Calculated properties

antimony(0001) deposited on rutile-type magnesium fluoride (100) by r2SCAN+rVV10 → interface spacing 3.12 Å